DFT results

MACE-MPA-0 (machine-learned potential) predicts that Ba₃HfTi₂O₉ (space group P4/mmm, tetragonal) has a formation energy of -3.31 eV atom⁻¹.
DFT (PBEsol) predicts that Ba2SnRuO6 (space group Fm-3m) (remark: doubtful: it includes the strain energy of another functional's geometry) has a formation energy of -2.00 eV atom⁻¹.
WC gives PbTiS3 (space group Pm-3m) a density of states within about 0.2 eV of the Fermi energy of 0.313 states/eV per atom.
DFT (PBE) gives PtNi2 (space group Immm) a cell length a of 2.667 angstrom, a b of 3.617 angstrom, a c-axis lattice parameter of 7.845 angstrom, a crystal density of 13.71 g cm⁻³ and a mean nearest-neighbour distance of 2.575 angstrom.
PET-OMAD-S (machine-learned potential) predicts that InGaB₂N₄ (space group P3m1, trigonal) (remark: doubtful: the cell is unstable against strain in DFT) has an arithmetic mean of the Voigt and Reuss shear moduli of 71.92 GPa, a Young's modulus (Voigt–Reuss–Hill average) of 193.3 GPa, a C11 of 266.0 GPa, a C12 of 177.8 GPa, a C13 of 107.7 GPa and a C33 of 597.7 GPa.
DFT (PBEsol) predicts that wurtzite GaN (space group P6₃mc, hexagonal) ((101̄0) biaxial strain, ε = +2.4%) has a calculated band gap Eg of 1.27 eV. As measured, unstrained GaN (wurtzite, P63mc) has a band gap of 3.4 eV (at Γ).
DFT (PBE) gives In₂GaAlN₄ (space group P3m1, trigonal) ((0001) biaxial strain, ε = +1%) a calculated band gap Eg of 0.54 eV.
rSCAN predicts that ZrTaWC₃ (space group P3̄m1, trigonal) (uniaxial strain ∥ [11̄00]: -1.6%) has a density of states within about 0.4 eV of the Fermi energy of 0.305 states/eV per atom.
DFT (PBE) predicts that RuNbN₂ (space group P4/mmm, tetragonal) (lattice fixed to that of TaNbN₂) has a density of states within about 0.2 eV of the Fermi energy of 0.590 states/eV per atom and an average vF of 3.787 10⁵ m/s.
PBE+D3(BJ) gives PtSSe (space group C2/m, monoclinic) (-1.5% strain along [001], no Poisson relaxation) a strain-induced change in total energy of 2.754 meV per atom and a uniaxial stress (+ tensile, − compressive) of -3.118 GPa.
PBE+D3(BJ) gives MgSnO₂ (space group P4mm, tetragonal) a volume of 17.0 Å³/atom.
PBE+D3 predicts that zinc-blende InAs (space group F-43m) (+2% biaxial strain in the (001) plane) has a strain-induced change in total energy of 4.585 meV per atom and a ⟨σ∥⟩ (tension positive) of 1.260 GPa.